Computed values

Crystal  Case  Functional  Remark  Stable charge state q at EF = EV (amorphous InGaZnO₄) [e]  q at EF = E_CBM of amorphous InGaZnO₄ [e]
missing O atom with S added, near the boundary of amorphous SiO₂ on amorphous InGaZnO₄ (model 2)  depth in a-InGaZnO₄ = 2.3 Å, relative to interface 1  HISS  one site in one model; shallow levels aren't counted; includes a wider rearrangement of the stack  2  0.00